Computed values

Pt5NiMn4 (space group No. 47) / r2SCAN / states at the Fermi level per eV per atom of its element (Mn 3d) 0.17 / states at the Fermi level per eV per atom of its element (Ni 3d) 1.60 / states at the Fermi level per eV per atom of its element (Pt 5d) 0.32
In3Ni7 (space group No. 12) / r2SCAN / states at the Fermi level per eV per atom of its element (Ni 3d) 0.58 / states at the Fermi level per eV per atom of its element (In 5s) 0.041 / states at the Fermi level per eV per atom of its element (In 5p) 0.15
Ru5Ta2TiB2 (space group No. 127) / r2SCAN / states at the Fermi level per eV per atom of its element (Ti 3d) 0.18 / states at the Fermi level per eV per atom of its element (Ta 5d) 0.32 / states at the Fermi level per eV per atom of its element (Ru 4d) 0.19 / states at the Fermi level per eV per atom of its element (B 2p) 0.077
Ag2Pd5 (space group No. 166) / r2SCAN / states at the Fermi level per eV per atom of its element (Pd 4d) 1.13 / states at the Fermi level per eV per atom of its element (Ag 4d) 0.13
BaSi6 (space group No. 229) / r2SCAN / states at the Fermi level per eV per atom of its element (Ba 5d) 0.32 / states at the Fermi level per eV per atom of its element (Si 3p) 0.15
GaAgCa (space group No. 44) / r2SCAN / states at the Fermi level per eV per atom of its element (Ca 3d) 0.34 / states at the Fermi level per eV per atom of its element (Ag 4d) 0.051 / states at the Fermi level per eV per atom of its element (Ga 4s) 0.040 / states at the Fermi level per eV per atom of its element (Ga 4p) 0.66
Au2Sr3Ge4 (space group No. 12) / r2SCAN / states at the Fermi level per eV per atom of its element (Sr 4d) 0.41 / states at the Fermi level per eV per atom of its element (Au 5d) 0.099 / states at the Fermi level per eV per atom of its element (Ge 4s) 0.013 / states at the Fermi level per eV per atom of its element (Ge 4p) 0.40
Mg2TaAlB8 (space group P6/mmm) / r2SCAN / states at the Fermi level per eV per atom of its element (Ta 5d) 0.67 / states at the Fermi level per eV per atom of its element (Al 3p) 0.052 / states at the Fermi level per eV per atom of its element (B 2p) 0.12
Ga3Cu2Zr2 (space group No. 63) / r2SCAN / states at the Fermi level per eV per atom of its element (Zr 4d) 0.46 / states at the Fermi level per eV per atom of its element (Cu 3d) 0.095 / states at the Fermi level per eV per atom of its element (Ga 4s) 0.013 / states at the Fermi level per eV per atom of its element (Ga 4p) 0.16
OsThSi3 (space group No. 107) / r2SCAN / states at the Fermi level per eV per atom of its element (Th 6d) 0.22 / states at the Fermi level per eV per atom of its element (Th 5f) 0.24 / states at the Fermi level per eV per atom of its element (Os 5d) 0.35 / states at the Fermi level per eV per atom of its element (Si 3p) 0.15
Cu2LaSb2O4S2 (space group No. 139) / r²SCAN+rVV10 / states at the Fermi level per eV per atom of its element (S 3p) 0.68
Ca2CuSn (space group P4/mmm) / r2SCAN / states at the Fermi level per eV per atom of its element (Ca 3d) 0.40 / states at the Fermi level per eV per atom of its element (Cu 3d) 0.041 / states at the Fermi level per eV per atom of its element (Sn 5s) 0.040 / states at the Fermi level per eV per atom of its element (Sn 5p) 0.38